First-principles data

Formula, Symmetry, Theory, Result
LaPdIn(11-21) slab, P-62m, "learned potential, on a structure that it relaxed and DFT didn't", "N adsorption energy from a machine-learned potential (geometry optimized with that potential, not DFT) -0.72 eV"
W2MoReC4(10-10) slab, P3m1, "learned potential, on a structure that it relaxed and DFT didn't", "N adsorption energy from a machine-learned potential (geometry optimized with that potential, not DFT) -1.13 eV"
LaIr2P2(100) slab, P4/nmm, "learned potential, on a structure that it relaxed and DFT didn't", "N adsorption energy from a machine-learned potential (geometry optimized with that potential, not DFT) -0.40 eV; O adsorption energy from a machine-learned potential (geometry optimized with that potential, not DFT) -0.84 eV; ΔE_N* − ΔE_O* (ML potential, geometry relaxed by the same potential and not by DFT) 0.43 eV"